Calculated properties

model 4 of the polar SiO₂/4H-SiC interfaces, regular C-C bond with added H (charge 0; spin moment 1 μB; 1.0 Å into the 4H-SiC from the interface at the Si face (0001) of 4H-SiC; nearest its centre are C at 0.7 Å, C at 1.2 Å and H at 1.3 Å) in a stack by PBEsol on HSE06 geometries (remark: atoms' shifts narrowly missed their lab check; one small model of the interface; the passivant doesn't stay bonded at the defect; the named bond stays whole, and another breaks) -> initial-state Si 2p binding-energy shift caused by the defect (one atom 3.2 Å from the defect's centre, the higher in value of 2 sorts there) -0.10 eV, initial-state Si 2p binding-energy shift caused by the defect (one atom 3.4 Å from the defect's centre) 0.10 eV, initial-state C 1s binding-energy shift caused by the defect (one atom 3.4 Å from the defect's centre) -0.04 eV, initial-state O 1s binding-energy shift caused by the defect (one atom 3.5 Å from the defect's centre) 0.00 eV, initial-state Si 2p binding-energy shift caused by the defect (one atom 3.6 Å from the defect's centre) -0.27 eV, initial-state O 1s binding-energy shift caused by the defect (one atom 3.6 Å from the defect's centre) -0.04 eV
amorphous oxide with a metal composition of In:Ga:Zn = 2:1:1, O atom (neighbours Ga at 1.85 Å (which has 4 O), Zn at 1.99 Å (4 O), In at 2.12 Å (6 O), In at 2.33 Å (5 O)), melt-quench model no. 5, without defects by HSE06 ΔSCF on r²SCAN geometries (remark: not checked against measurements; a learned potential made the glass) -> core-level O 1s binding-energy shift (relative to its element's mean in the defect-free film) 0.29 eV
the Σ41 (443)[1-10] symmetric tilt grain boundary in fcc Cu by LAK + Landauer transport (remark: the same calculation in r2SCAN missed its lab check; a lower structure may exist; may depend on the cell's size; the boundary changed form in its last relaxation) -> specific resistance 0.143 fΩ m², mean electron reflection probability 13.7 %, Landauer conductance per area 0.9627 ×10¹⁵ S/m²
gas-phase reaction WF6 + SiCl(OSiH3)3 → WClF5 + SiF(OSiH3)3, second reactant: a molecular model of a chloride; surface modeled: silica by ωB97M-V//ωB97X-D3(BJ) (remark: not checked against measurements) -> reaction enthalpy at 298 K -8.5 kJ/mol, Gibbs energy of reaction at 100 °C and 1 bar -7.4 kJ/mol, Gibbs energy of reaction at 200 °C and 1 bar -7.6 kJ/mol, Gibbs energy of reaction at 300 °C and 1 bar -7.8 kJ/mol, Gibbs energy of reaction at 400 °C and 1 bar -8.1 kJ/mol